Computed values

atomic H on N-precovered Ru(0001) (3.9 N/nm²), surface cell area 1.02 nm² | r2SCAN+rVV10//rev-vdW-DF2 (remark: the same calculation in rev-vdW-DF2 missed its lab check on clean surfaces; the search may have missed a lower arrangement of the layer) | ΔEf (vs. H₂(g)) -0.56 eV | change in adsorption energy relative to the clean surface (positive = weaker binding) 0.16 eV